DFT results

[r2SCAN] Ba6AlIn3O12 in Amm2 (remark: doubtful: the cell and its end members may not have kept one structure): energy of mixing from Ba3In2O6 and Ba3Al2O6 in the I4/mmm structure = 4.909 meV/atom